Relaxed structures from a DFT study of these cases:
- a Si vacancy with added H near the interface of amorphous SiO2 on amorphous InGaZnO4
- a Si vacancy near the interface of amorphous SiO2 on amorphous InGaZnO4

They can include metastable forms and reference structures, such as a clean host or a free molecule. Learned potentials proposed many of the starting structures, and made any amorphous part.

A periodic cell (Ga20In20O150Si34Zn20, charge -3, net moment 1 μB), relaxed in r2SCAN:
244
Lattice="11 0 0 0 11 0 0 0 26.3236" pbc="T T T"
Si 9.345 10.153 0.022
O 9.841 0.63 0.227
O 7.673 10.056 0.157
O 6.769 1.934 0.395
Zn 0.523 5.8 0.469
O 1.582 7.527 0.5
Zn 8.878 2.174 0.596
O 2.138 2.571 0.619
O 4.689 3.78 0.57
Ga 6.302 0.202 0.732
O 9.645 6.098 0.828
O 2.297 10.552 0.797
O 6.782 7.509 1.009
O 10.09 9.133 1.065
In 5.563 5.802 1.158
In 8.764 7.632 1.753
Zn 2.821 3.954 1.907
Ga 0.885 8.724 1.933
O 8.911 3.411 2.038
O 0.934 4.791 2.135
In 1.876 1.089 2.153
O 5.996 10.712 2.453
O 3.978 5.401 2.613
Zn 4.528 9.372 2.727
Ga 10.543 3.686 2.807
O 2.635 8.504 2.843
O 0.697 10.325 3.034
O 0.232 2.018 3.057
O 5.801 2.754 3.104
O 6.605 5.534 3.122
O 10.845 7.533 3.085
O 2.936 2.593 3.36
Zn 7.716 2.745 3.381
O 8.097 8.592 3.433
O 3.502 10.956 3.399
Ga 5.237 4.401 3.677
Zn 3.482 6.969 3.734
Zn 7.546 10.373 3.714
Zn 0.662 5.915 3.874
O 8.469 1.032 4.004
In 5.119 1.076 4.081
Zn 6.721 7.223 4.13
Ga 2.156 9.944 4.141
O 5.028 8.155 4.245
In 10.526 0.685 4.508
O 10.244 4.558 4.462
In 9.716 8.132 4.809
O 2.247 6.152 4.977
Ga 2.543 2.206 5.122
O 1.596 0.618 5.313
O 6.384 10.81 5.277
O 7.2 3.177 5.414
O 4.757 4.7 5.428
O 8.143 6.866 5.41
O 1.951 9.022 5.641
O 9.778 10.022 5.58
In 8.247 4.901 5.723
O 4.269 1.957 5.798
Zn 5.368 9.142 5.989
In 7.877 1.215 6.249
O 9.998 1.904 6.211
O 1.813 3.555 6.184
Zn 10.85 3.697 6.227
O 10.96 7.081 6.167
Ga 3.109 4.968 6.31
Ga 1.737 7.461 6.5
Ga 5.505 3.442 6.706
O 4.097 10.151 6.987
In 1.989 10.475 7.215
O 9.596 4.86 7.321
O 6.227 7.958 7.315
O 2.905 6.406 7.437
O 6.141 1.823 7.5
Zn 9.821 9.961 7.506
Ga 4.611 0.767 7.641
O 6.663 4.741 7.661
Ga 10.091 6.632 7.734
O 3.927 3.921 7.806
O 7.898 10.639 7.922
O 2.839 1.205 8.077
Zn 10.396 1.693 8.237
O 9.218 8.182 8.184
O 1.577 8.606 8.264
Ga 7.469 8.831 8.291
O 0.224 10.96 8.306
Ga 2.423 2.941 8.426
O 8.531 2.171 8.455
Zn 5.717 6.447 8.472
O 0.562 3.228 8.695
Ga 7.754 3.817 8.892
O 0.382 6.171 8.962
Ga 7.122 0.999 9.26
O 5.326 0.294 9.379
In 2.374 6.952 9.447
Ga 10.703 4.596 9.639
O 4.426 7.559 9.587
Zn 0.662 9.416 9.801
O 8.863 4.88 9.929
O 6.634 2.843 10.071
O 7.007 8.737 10.08
O 3.004 2.902 10.19
In 4.984 9.445 10.247
Zn 4.895 3.819 10.315
O 6.17 5.649 10.419
O 3.364 5.482 10.671
O 7.729 0.363 10.919
O 10.403 10.244 10.914
O 1.424 8.031 11.107
O 3.241 10.26 11.158
O 0.396 4.814 11.343
In 3.323 1.252 11.44
Ga 7.852 5.829 11.367
Ga 4.777 6.506 11.371
In 8.507 9.437 11.387
O 9.713 2.256 11.512
Zn 2.222 4.137 11.491
O 9.132 7.248 11.596
Ga 10.678 0.759 11.983
In 7.643 2.252 11.964
O 4.68 2.865 12.053
O 4.699 8.24 12.125
O 1.379 1.474 12.225
In 0.173 6.792 12.332
Zn 10.215 3.763 12.592
O 7.859 4.315 12.551
In 2.676 8.909 12.75
O 6.847 6.8 12.833
O 6.196 1.14 13.118
O 4.521 5.751 13.189
O 2.346 4.191 13.448
O 2.127 6.858 13.415
O 9.812 10.765 13.387
Si 5.075 2.256 13.527
O 7.341 9.289 13.516
O 10.369 5.335 13.722
Ga 5.754 8.258 13.682
Zn 8.496 7.575 13.753
O 10.346 8.169 13.798
O 3.731 1.391 13.862
Si 3.049 5.598 13.88
O 1.296 9.958 13.882
Zn 7.577 0.099 14.089
O 10.826 2.556 14.124
In 6.54 5.137 14.132
In 1.867 2.233 14.207
Si 10.755 9.683 14.196
O 8.309 1.841 14.33
O 4.203 9.295 14.416
O 5.575 3.383 14.556
Si 9.579 2.377 15.129
O 8.301 6.134 15.1
Si 9.687 5.309 15.185
O 5.715 7.048 15.25
O 3.245 5.607 15.487
O 9.249 3.843 15.732
O 10.297 9.837 15.776
Si 4.112 9.96 15.888
O 5.501 10.808 16.079
O 1.985 2.365 16.24
O 10.829 5.844 16.209
O 2.827 10.862 16.245
O 10.026 1.408 16.357
O 6.391 7.571 16.464
O 7.962 10.867 16.569
Si 9.592 10.906 16.736
Si 3.479 5.222 17.012
O 4.126 8.831 17.059
Si 6.537 0.362 17.181
Si 2.484 1.173 17.155
O 4.409 3.914 17.152
O 6.328 1.967 17.301
Si 0.463 5.592 17.647
Si 5.16 7.712 17.572
O 2.006 5.08 17.687
O 4.337 6.354 17.807
Si 4.991 2.65 17.943
O 3.838 1.524 18.009
O 1.387 0.786 18.285
O 0.426 7.06 18.347
O 10.011 10.641 18.276
O 10.555 4.557 18.503
O 6.381 10.76 18.672
O 5.902 8.204 18.953
Si 0.003 0.653 19.075
O 10.176 2.033 19.247
O 5.419 3.109 19.439
O 2.564 8.11 19.565
Si 10.371 3.547 19.74
Si 1.113 7.41 19.742
Si 5.89 9.651 19.729
O 4.354 9.914 20.18
O 3.149 4.044 20.395
O 0.338 0.071 20.54
O 9.099 4.019 20.64
O 1.332 6.051 20.571
O 0.184 8.439 20.569
O 0.687 3.537 20.675
Si 4.725 3.856 20.674
O 5.312 5.356 20.832
Si 3.359 8.814 20.791
Si 1.803 4.604 21.079
O 6.731 9.757 21.1
Si 0.682 9.753 21.386
O 4.124 7.658 21.635
O 2.267 9.588 21.698
O 4.943 3.006 22.027
Si 5.086 6.42 22.028
Si 8.824 3.941 22.233
O 6.556 6.98 22.314
O 7.52 3.045 22.519
Si 6.805 10.344 22.641
O 6.109 0.808 22.743
O 1.997 4.776 22.662
O 8.978 8.041 22.726
O 10.925 9.831 22.785
O 10.162 3.391 22.938
O 8.589 5.419 22.894
O 8.401 10.604 22.883
Si 6.104 2.4 22.982
Si 7.924 6.894 23.14
O 4.442 5.613 23.294
Si 9.463 9.477 23.335
O 6.212 9.332 23.722
Si 2.991 5.115 23.886
O 5.769 2.797 24.507
Si 10.618 3.444 24.505
O 0.812 2.369 24.669
O 3.044 3.731 24.725
O 2.454 6.399 24.719
O 7.652 6.938 24.73
O 9.61 9.417 24.92
O 3.047 0.968 25.02
O 10.982 4.937 25.048
O 2.895 9.119 25.065
Si 2.294 2.403 25.345
O 9.201 3.178 25.28
In 8.719 5.256 25.585
In 6.215 8.48 25.59
Si 2.834 7.619 25.749
Si 3.254 10.541 25.831
Si 5.959 3.237 26.073
O 6.875 4.588 26.175
O 4.877 10.374 26.177
O 4.364 7.321 26.264

A periodic cell (Ga20In20O150Si34Zn20, charge -3, net moment 1 μB), relaxed in r2SCAN:
244
Lattice="11 0 0 0 11 0 0 0 26.3236" pbc="T T T"
O 7.742 10.039 0.163
O 9.884 0.644 0.27
O 6.817 1.922 0.441
Zn 0.574 5.812 0.427
O 1.658 7.53 0.517
O 2.211 2.549 0.61
O 4.754 3.778 0.558
Ga 6.37 0.181 0.748
Zn 8.926 2.187 0.655
O 9.693 6.121 0.786
O 2.39 10.541 0.814
O 6.833 7.509 1.013
O 10.179 9.126 0.991
In 5.62 5.783 1.138
In 8.832 7.668 1.703
Zn 2.858 3.964 1.874
Ga 0.951 8.741 1.925
In 1.895 1.094 2.144
O 8.939 3.452 2.07
O 0.991 4.8 2.075
O 6.033 10.711 2.471
O 4.002 5.416 2.604
Ga 10.602 3.709 2.791
Zn 4.548 9.411 2.758
O 2.689 8.53 2.873
O 0.218 2.003 3.005
O 0.736 10.338 3.014
O 6.604 5.528 3.102
O 10.895 7.552 3.068
O 5.822 2.775 3.156
O 2.912 2.631 3.35
Zn 7.748 2.864 3.45
O 8.168 8.623 3.393
O 3.527 10.992 3.429
Ga 5.23 4.418 3.7
Zn 3.534 6.984 3.743
Zn 0.739 5.929 3.838
Zn 7.596 10.393 3.756
O 8.449 1.096 4.038
Zn 6.766 7.253 4.012
In 5.152 1.086 4.118
Ga 2.171 9.984 4.162
O 5.082 8.175 4.253
O 10.394 4.594 4.411
In 10.516 0.728 4.508
In 9.759 8.115 4.8
O 2.287 6.199 4.99
Ga 2.525 2.257 5.113
O 1.58 0.665 5.302
O 6.414 10.822 5.303
O 8.124 6.9 5.353
O 7.191 3.259 5.467
O 4.766 4.747 5.458
O 9.766 10.03 5.53
O 1.842 9.063 5.638
O 4.252 2.018 5.773
Zn 5.422 9.129 6.035
In 7.964 5.051 6.053
O 9.971 1.946 6.215
O 1.788 3.585 6.208
Zn 10.777 3.778 6.171
O 10.972 7.093 6.187
In 7.86 1.286 6.287
Ga 3.094 5.007 6.339
Ga 1.741 7.503 6.524
Ga 5.414 3.422 6.74
O 4.059 10.19 6.853
In 1.959 10.506 7.219
O 9.579 4.928 7.328
O 6.258 7.981 7.407
O 6.093 1.829 7.502
O 2.905 6.451 7.465
Zn 9.817 9.992 7.466
Ga 4.61 0.715 7.675
O 3.875 3.931 7.82
O 6.602 4.765 7.772
Ga 10.13 6.669 7.776
O 7.915 10.672 7.928
O 2.848 1.206 8.091
O 9.23 8.218 8.15
Zn 10.344 1.738 8.236
O 0.196 0.012 8.27
O 1.556 8.638 8.281
Ga 2.351 2.944 8.404
Ga 7.5 8.882 8.383
O 8.466 2.208 8.477
O 0.498 3.256 8.7
Zn 5.745 6.557 8.672
Ga 7.694 3.828 9.047
O 0.396 6.159 8.991
O 5.37 0.199 9.336
Ga 7.127 0.979 9.305
In 2.363 6.977 9.49
Ga 10.653 4.608 9.701
O 4.386 7.621 9.704
Zn 0.613 9.409 9.831
O 8.833 4.896 9.994
O 6.524 2.849 10.114
O 2.875 2.906 10.178
O 7.039 8.778 10.155
Zn 4.761 3.779 10.348
In 5.059 9.467 10.447
O 6.213 5.797 10.569
O 3.391 5.44 10.664
O 10.331 10.294 10.855
O 7.714 0.37 10.964
O 1.398 8.041 11.129
O 3.237 10.224 11.184
In 3.111 1.221 11.417
O 0.345 4.865 11.398
O 9.582 2.388 11.469
Zn 2.151 4.158 11.516
Ga 4.724 6.517 11.46
O 9.091 7.28 11.493
Ga 7.821 5.923 11.593
In 8.51 9.416 11.59
Ga 10.533 0.866 11.86
In 7.536 2.233 12.036
O 4.566 2.745 12.009
O 1.206 1.607 12.154
O 4.804 8.223 12.271
In 0.07 6.873 12.358
Zn 10.087 3.868 12.631
O 7.729 4.303 12.607
In 2.694 8.912 12.822
O 6.07 1.015 13.095
O 4.507 5.71 13.207
O 6.975 6.768 13.331
O 9.746 10.928 13.309
O 2.115 6.868 13.427
Si 4.891 2.078 13.475
O 2.298 4.208 13.47
O 10.227 8.375 13.646
O 7.367 9.339 13.583
O 3.507 1.236 13.708
O 10.143 5.51 13.718
O 1.26 10.077 13.764
Si 3.028 5.599 13.914
Ga 5.803 8.253 13.943
O 10.702 2.688 14.143
Si 10.716 9.849 14.087
Zn 7.451 0.152 14.205
In 1.734 2.259 14.188
In 6.409 4.872 14.242
O 8.172 1.942 14.313
Zn 8.448 7.737 14.366
O 4.131 9.29 14.467
O 5.29 3.161 14.553
Si 9.422 2.549 15.123
Si 9.835 5.46 15.326
O 3.313 5.653 15.5
O 9.058 4.043 15.626
O 10.311 10.039 15.672
O 9.006 6.711 15.813
O 6.106 7.892 15.813
Si 4.079 10.033 15.911
O 5.46 10.936 16.01
O 0.289 5.342 16.078
O 1.97 2.429 16.197
O 6.475 5.328 16.212
O 2.774 10.922 16.228
O 9.856 1.587 16.371
O 7.927 10.883 16.488
Si 9.557 0.032 16.675
Si 3.678 5.316 17.023
Si 6.519 0.415 17.138
Si 2.476 1.251 17.128
O 4.172 8.981 17.13
O 4.533 3.974 17.194
Si 5.338 7.831 17.237
O 6.383 2.017 17.274
Si 0.69 5.387 17.616
O 4.505 6.519 17.693
O 2.268 5.097 17.82
O 3.853 1.579 17.942
Si 5.046 2.673 17.934
O 0.424 6.877 18.239
O 10.012 10.695 18.187
O 1.371 0.906 18.266
O 10.768 4.365 18.482
O 6.204 8.267 18.607
O 6.375 10.846 18.638
Si 0.006 0.645 19.056
O 10.138 1.971 19.374
O 5.437 3.006 19.475
O 2.562 7.918 19.459
Si 1.089 7.276 19.637
Si 5.984 9.577 19.558
Si 10.459 3.486 19.785
O 4.424 9.688 19.994
O 0.186 8.356 20.433
O 3.215 4.066 20.461
O 0.388 10.967 20.462
O 1.255 5.961 20.558
Si 3.402 8.641 20.632
O 0.767 3.427 20.739
Si 4.78 3.784 20.701
O 9.211 4.077 20.663
O 5.459 5.244 20.863
O 6.749 9.691 20.995
Si 1.831 4.566 21.104
Si 0.739 9.633 21.271
O 4.161 7.519 21.53
O 2.329 9.45 21.543
Si 5.154 6.342 22.001
O 4.969 2.936 22.064
Si 8.875 3.927 22.237
O 6.601 6.952 22.321
O 7.566 3.022 22.482
Si 6.883 10.284 22.528
O 6.205 0.755 22.696
O 2.014 4.795 22.687
O 9.049 7.978 22.74
O 0.022 9.708 22.701
O 8.492 10.54 22.712
Si 6.172 2.341 22.968
O 10.192 3.351 22.962
O 8.612 5.374 22.973
Si 7.96 6.872 23.153
O 4.494 5.579 23.292
Si 9.543 9.447 23.256
O 6.339 9.305 23.677
Si 3.044 5.094 23.885
O 5.866 2.721 24.512
Si 10.668 3.413 24.518
O 0.868 2.342 24.677
O 3.107 3.7 24.713
O 7.689 6.942 24.746
O 2.524 6.363 24.761
O 9.664 9.514 24.849
O 3.112 0.943 25.018
O 0.032 4.916 25.039
O 2.967 9.101 25.073
Si 2.357 2.378 25.334
O 9.266 3.156 25.321
In 8.775 5.239 25.553
In 6.287 8.479 25.563
Si 2.907 7.603 25.76
Si 3.329 10.523 25.834
Si 6.025 3.212 26.066
O 6.936 4.569 26.159
O 4.957 10.352 26.17
O 4.44 7.314 26.27
Si 9.412 10.174 26.309

A periodic cell (Ga20In20O150Si34Zn20, charge -4), relaxed in r2SCAN:
244
Lattice="11 0 0 0 11 0 0 0 26.3236" pbc="T T T"
Si 9.309 10.154 0.03
O 9.796 0.644 0.13
O 7.633 10.077 0.161
O 6.709 1.948 0.359
Zn 0.519 5.821 0.438
O 1.566 7.559 0.538
Zn 8.854 2.184 0.552
O 2.086 2.568 0.571
O 4.631 3.835 0.561
Ga 6.262 0.224 0.737
O 9.649 6.145 0.813
O 2.219 10.548 0.779
O 6.816 7.513 1.01
O 10.059 9.201 1.128
In 5.55 5.842 1.2
Zn 2.821 3.976 1.836
In 8.799 7.648 1.794
O 8.921 3.419 1.985
Ga 0.901 8.754 1.967
In 1.865 1.104 2.126
O 0.944 4.809 2.08
O 6.019 10.702 2.458
O 3.967 5.418 2.618
Ga 10.559 3.694 2.76
Zn 4.538 9.393 2.752
O 2.666 8.535 2.86
O 0.211 2.012 3.012
O 5.804 2.745 3.05
O 0.721 10.342 3.046
O 6.582 5.529 3.11
O 10.849 7.549 3.094
O 2.907 2.619 3.269
Zn 7.745 2.761 3.359
O 3.525 10.99 3.384
O 8.102 8.572 3.463
Ga 5.223 4.373 3.662
Zn 7.596 10.365 3.707
Zn 3.499 6.988 3.75
O 8.495 1.022 3.928
Zn 0.673 5.915 3.885
In 5.174 1.067 4.085
Zn 6.726 7.198 4.136
O 5.058 8.161 4.242
Ga 2.184 9.999 4.168
O 10.275 4.567 4.388
In 10.527 0.684 4.489
In 9.727 8.104 4.857
Ga 2.538 2.247 5.041
O 2.261 6.187 4.967
O 1.608 0.652 5.286
O 7.241 3.13 5.31
O 6.438 10.802 5.268
O 4.769 4.727 5.405
O 8.162 6.798 5.353
O 1.883 9.052 5.635
O 9.771 10.018 5.56
O 4.261 2.033 5.677
In 8.152 4.869 5.841
Zn 5.452 9.126 6.018
O 1.8 3.603 6.054
Zn 10.854 3.707 6.142
O 9.999 1.907 6.168
O 0.01 7.065 6.158
In 7.886 1.218 6.277
Ga 3.099 4.985 6.293
Ga 1.772 7.494 6.535
Ga 5.425 3.382 6.659
O 4.101 10.173 6.847
O 9.66 4.849 7.247
In 2.003 10.487 7.221
O 6.309 7.935 7.31
O 6.1 1.8 7.416
O 3 6.451 7.41
O 6.703 4.62 7.542
Zn 9.847 9.935 7.505
Ga 4.683 0.663 7.711
Ga 10.167 6.583 7.739
O 3.881 3.902 7.751
O 7.939 10.577 7.915
O 2.921 1.174 8.07
O 9.254 8.13 8.084
Zn 10.405 1.692 8.201
O 1.617 8.603 8.269
O 0.237 10.961 8.275
O 8.513 2.086 8.389
Ga 7.527 8.78 8.376
Ga 2.456 2.892 8.467
Zn 5.738 6.452 8.458
O 0.604 3.182 8.638
Ga 7.686 3.718 8.898
O 0.493 6.089 8.9
O 5.468 0.144 9.332
Ga 7.26 0.838 9.353
In 2.473 6.946 9.473
Ga 10.776 4.543 9.636
O 4.524 7.579 9.608
O 8.924 4.717 9.828
Zn 0.673 9.336 9.848
O 6.634 2.69 10.053
O 6.225 5.451 10.128
O 7.104 8.714 10.146
O 3.016 2.865 10.206
Zn 4.932 3.799 10.308
In 5.098 9.417 10.424
O 3.483 5.452 10.602
O 10.419 10.159 10.947
O 7.85 0.276 11
O 1.481 7.976 11.103
Ga 7.931 5.776 11.22
O 9.273 7.077 11.217
O 3.308 10.265 11.201
O 0.486 4.773 11.32
O 9.784 2.238 11.445
Ga 4.959 6.465 11.356
In 3.334 1.247 11.517
Zn 2.356 4.189 11.544
In 8.629 9.136 11.664
In 7.72 2.229 11.936
Ga 10.679 0.704 11.969
O 4.627 2.934 12.06
O 4.62 8.207 12.159
O 1.397 1.379 12.258
O 6.678 6.721 12.321
In 0.11 6.772 12.326
O 7.89 4.297 12.459
Zn 10.32 3.708 12.561
In 2.669 8.877 12.819
O 6.197 1.22 13.037
O 4.447 5.65 13.085
O 7.265 9.375 13.35
O 10.13 8.268 13.439
O 9.83 10.847 13.435
Si 5.096 2.325 13.515
O 2.316 4.177 13.523
O 2.08 6.833 13.459
Ga 5.821 8.252 13.599
O 10.442 5.251 13.723
O 3.772 1.426 13.873
In 6.504 5.22 13.911
Si 3.049 5.598 13.899
Zn 7.552 0.123 13.974
O 1.243 9.836 13.979
O 10.836 2.451 14.059
Si 10.661 9.611 14.139
In 1.875 2.191 14.228
O 8.285 1.831 14.414
O 5.634 3.441 14.52
O 4.238 9.288 14.455
O 5.958 7.033 14.937
Si 9.643 2.267 15.127
O 8.356 5.886 15.142
Si 9.807 5.199 15.193
O 3.372 5.685 15.492
O 10.122 9.625 15.728
O 9.518 3.727 15.82
Si 4.248 9.898 15.941
Zn 7.506 7.237 16.031
O 5.584 10.85 16.086
O 10.886 5.892 16.206
O 10.133 1.221 16.274
O 2.011 2.256 16.259
O 2.946 10.761 16.372
Si 9.616 10.771 16.737
O 7.995 10.832 16.804
Si 3.609 5.303 17.019
O 4.465 3.934 17.135
O 4.429 8.784 17.104
Si 2.571 1.112 17.198
Si 6.543 0.341 17.286
O 6.39 1.958 17.419
Si 0.559 5.661 17.634
O 6.903 7.757 17.639
O 2.107 5.172 17.668
O 4.495 6.359 17.881
Si 5.341 7.749 17.949
O 3.899 1.561 18.044
Si 5.04 2.693 17.968
O 10.166 10.56 18.249
O 0.504 7.134 18.336
O 1.513 0.744 18.375
O 10.649 4.625 18.501
O 6.211 10.714 18.753
Si 0.074 0.639 19.049
O 10.275 2.051 19.134
O 5.426 3.22 19.462
O 5.411 8.275 19.519
Si 10.403 3.559 19.676
O 2.533 8.296 19.661
Si 1.121 7.502 19.762
Si 5.699 9.806 19.974
O 3.101 4.041 20.404
O 9.074 3.958 20.54
O 0.282 0.109 20.562
O 1.378 6.123 20.554
O 0.118 8.459 20.602
O 4.224 10.198 20.556
O 0.646 3.603 20.705
Si 4.681 3.938 20.68
O 5.177 5.469 20.861
Si 3.276 8.95 20.956
Si 1.779 4.662 21.079
O 6.679 9.963 21.247
Si 0.567 9.791 21.427
O 3.957 7.748 21.823
O 2.113 9.618 21.862
O 4.916 3.092 22.037
Si 8.782 3.977 22.13
Si 4.973 6.52 22.072
O 6.446 7.085 22.335
O 7.491 3.075 22.469
O 1.965 4.853 22.667
O 8.518 5.487 22.687
O 8.854 8.114 22.725
O 10.764 9.916 22.797
Si 6.701 10.45 22.805
O 6.012 0.909 22.945
O 10.104 3.467 22.896
Si 6.069 2.512 23.01
Si 7.845 6.911 23.084
O 8.283 10.678 23.132
O 4.407 5.657 23.349
Si 9.353 9.505 23.405
O 6.066 9.388 23.816
Si 2.962 5.124 23.904
O 5.776 3.011 24.51
Si 10.553 3.484 24.459
O 0.744 2.401 24.622
O 3.004 3.704 24.683
O 7.599 6.878 24.685
O 2.429 6.359 24.823
O 2.975 0.95 24.992
O 10.917 4.97 25.026
O 9.573 9.317 24.98
O 2.88 9.105 25.077
O 9.136 3.215 25.237
Si 2.227 2.394 25.3
In 8.681 5.279 25.615
In 6.207 8.476 25.62
Si 2.823 7.623 25.792
Si 3.203 10.541 25.831
Si 5.928 3.297 26.105
O 4.809 10.402 26.238
O 6.878 4.609 26.315
O 4.356 7.348 26.316

A periodic cell (Ga20In20O150Si34Zn20, net moment 2 μB), relaxed in r2SCAN:
244
Lattice="11 0 0 0 11 0 0 0 26.3236" pbc="T T T"
O 4.803 10.3 0.006
Si 9.333 10.073 0.063
O 7.642 9.962 0.158
O 9.784 0.548 0.366
O 6.758 1.889 0.424
O 1.576 7.497 0.507
Zn 8.873 2.138 0.628
O 4.668 3.737 0.554
Zn 0.481 5.799 0.563
Ga 6.307 0.153 0.733
O 2.191 2.545 0.717
O 2.159 10.468 0.819
In 5.423 5.78 0.9
O 9.577 6.041 0.965
O 6.681 7.438 1.117
O 10.027 9.042 1.134
In 8.663 7.574 1.898
Ga 0.931 8.735 1.907
Zn 3.002 3.91 1.994
O 9.028 3.293 2.146
In 1.929 1.046 2.194
O 1.076 4.774 2.185
O 6.065 10.79 2.492
O 4.304 5.434 2.655
Zn 4.639 9.403 2.744
Ga 10.677 3.666 2.83
O 2.717 8.488 2.835
O 5.978 2.884 3.14
O 10.939 7.518 3.079
O 0.411 2.039 3.234
O 0.731 10.261 3.151
O 3.539 10.959 3.349
O 3.132 2.538 3.425
Zn 7.846 2.582 3.47
O 8.15 8.575 3.639
Zn 3.678 7.016 3.741
Ga 5.557 4.55 3.788
Zn 7.459 10.343 3.839
O 7.009 5.683 3.9
Zn 0.795 5.952 3.897
In 5.059 1.246 4.038
Ga 2.261 9.887 4.148
O 8.545 0.914 4.188
O 5.133 8.253 4.295
O 10.32 4.613 4.436
In 10.63 0.673 4.616
In 9.947 8.259 4.78
O 2.4 6.219 4.938
Zn 6.85 7.462 4.87
Ga 2.556 2.235 5.173
O 6.238 10.927 5.288
O 1.71 0.59 5.398
O 4.756 4.626 5.434
In 8.368 4.977 5.391
O 7.288 3.186 5.529
O 2.636 9.096 5.719
O 8.605 6.993 5.841
O 10.151 10.006 5.775
O 4.24 1.884 5.928
Zn 5.088 9.396 5.992
O 1.791 3.652 6.061
O 0.203 7.157 6.101
O 10.129 1.936 6.25
Zn 10.859 3.738 6.23
In 7.941 1.272 6.341
Ga 3.112 4.986 6.265
Ga 1.939 7.584 6.491
Ga 5.588 3.542 6.758
O 6.23 8.026 6.97
O 9.485 4.825 7.264
In 2.06 10.579 7.285
O 3.138 6.481 7.395
Ga 9.965 6.715 7.454
O 6.167 1.909 7.594
O 6.572 4.94 7.639
O 4.26 10.19 7.588
Zn 9.912 9.987 7.707
Ga 4.574 1.006 7.773
O 3.907 3.981 7.789
O 7.928 10.706 7.862
Zn 5.336 6.547 8.043
Ga 7.449 8.868 8.075
O 9.194 8.229 8.245
O 1.622 8.701 8.19
O 2.806 1.337 8.301
Zn 10.499 1.799 8.263
O 0.324 0.062 8.423
O 8.61 2.259 8.371
Ga 2.53 3.112 8.649
Ga 7.95 4.036 8.597
O 0.345 6.245 8.708
O 0.679 3.34 8.818
Ga 7.093 1.268 9.306
In 2.233 7.043 9.371
O 4.399 7.594 9.448
Ga 10.745 4.773 9.597
O 5.183 0.674 9.677
O 6.851 8.959 9.825
In 4.783 9.598 9.781
O 6.852 3.136 9.9
O 8.902 5.053 9.854
Zn 0.923 9.737 9.96
O 3.313 3.124 10.399
Zn 5.184 3.874 10.54
O 6.099 5.733 10.696
O 3.161 5.75 10.699
O 2.892 10.215 10.795
O 7.739 0.603 10.941
O 10.312 10.346 10.853
O 1.321 8.102 11.087
In 8.381 9.557 11.145
In 3.273 1.194 11.163
Ga 7.886 5.885 11.23
Ga 4.643 6.703 11.243
O 0.412 5.044 11.299
O 9.762 2.546 11.386
Zn 2.232 4.317 11.55
O 8.864 7.399 11.676
Ga 10.564 0.932 11.792
In 7.729 2.589 11.852
O 4.663 8.472 11.944
O 1.287 1.614 11.987
O 5.627 2.655 12.097
In 0.075 6.981 12.331
Zn 10.392 3.933 12.577
O 7.81 4.628 12.6
In 2.627 8.936 12.666
O 4.423 5.823 13.126
O 3.633 1.578 13.245
O 7.441 9.473 13.199
O 9.835 0.1 13.366
O 2.279 4.28 13.492
O 2.076 6.966 13.497
Ga 5.726 8.71 13.455
Si 5.184 2.062 13.562
O 10.257 5.566 13.637
O 10.284 8.479 13.646
O 6.622 7.114 13.695
O 1.324 10.173 13.701
Zn 8.436 7.802 13.824
Zn 7.747 0.26 13.913
O 5.897 0.647 13.86
Si 2.994 5.686 13.945
O 8.211 2.126 14.002
In 1.789 2.202 14.017
In 6.269 5.041 14.004
Si 10.78 9.957 14.086
O 10.78 2.813 14.151
O 4.181 9.165 14.429
O 5.392 3.286 14.59
Si 9.394 2.652 14.98
Si 9.726 5.548 15.172
O 8.755 6.793 15.392
O 8.929 4.141 15.464
O 3.338 5.629 15.549
O 10.418 10.15 15.671
O 2.086 2.037 15.994
Si 4.074 9.647 15.99
O 0.034 5.538 16.12
O 9.682 1.665 16.238
O 6.126 5.68 16.239
O 5.445 10.403 16.326
O 2.786 10.521 16.362
O 7.915 10.82 16.355
Si 9.515 0.096 16.606
O 6.232 6.948 16.601
Si 3.452 4.998 17.04
O 4.081 8.35 16.962
Si 2.452 0.955 17.091
O 4.344 3.675 17.077
Si 6.545 0.16 17.193
O 6.247 1.745 17.294
Si 0.509 5.411 17.631
O 1.98 4.736 17.66
Si 5.019 7.374 17.803
Si 4.923 2.455 17.935
O 3.763 1.331 17.995
O 4.204 6.035 18.074
O 9.86 10.778 18.144
O 1.255 0.788 18.167
O 0.595 6.92 18.227
O 10.475 4.542 18.526
O 6.595 10.553 18.698
Si 10.908 0.655 19.023
O 5.835 8.056 19.021
O 10.11 2.034 19.285
O 5.354 2.996 19.404
O 2.633 8.078 19.502
Si 1.2 7.326 19.652
Si 10.311 3.543 19.783
Si 5.936 9.543 19.767
O 4.396 9.881 20.15
O 3.129 3.897 20.448
O 0.216 8.335 20.444
O 0.253 10.965 20.433
O 1.445 5.995 20.515
O 0.641 3.519 20.684
Si 4.716 3.767 20.663
O 9.076 4.032 20.728
O 5.269 5.288 20.821
Si 3.374 8.791 20.761
Si 1.8 4.536 21.081
O 6.728 9.626 21.164
Si 0.645 9.662 21.286
O 4.128 7.632 21.62
O 2.238 9.562 21.611
O 4.999 2.947 22.022
Si 5.048 6.357 22.018
Si 8.829 3.891 22.321
O 6.525 6.88 22.359
O 7.564 2.939 22.592
O 1.931 4.716 22.674
O 10.893 9.711 22.693
Si 6.789 10.263 22.685
O 6.099 0.73 22.771
O 8.946 7.954 22.814
O 8.379 10.519 22.948
Si 6.122 2.323 22.995
O 10.187 3.372 23.017
O 8.542 5.337 23.056
Si 7.872 6.826 23.213
O 4.381 5.563 23.286
Si 9.47 9.404 23.356
O 6.157 9.277 23.773
Si 2.932 5.074 23.877
O 5.757 2.737 24.522
Si 10.607 3.418 24.589
O 2.383 6.374 24.689
O 0.786 2.34 24.813
O 3 3.718 24.773
O 7.587 6.904 24.813
O 9.683 9.408 24.946
O 3.04 0.942 25.123
O 2.853 9.104 25.073
O 10.944 4.918 25.157
O 9.179 3.152 25.347
Si 2.291 2.387 25.429
In 8.726 5.244 25.631
In 6.211 8.446 25.626
Si 2.775 7.589 25.698
Si 3.193 10.492 25.892
Si 5.959 3.173 26.073
O 6.872 4.532 26.217
O 4.328 7.277 26.165
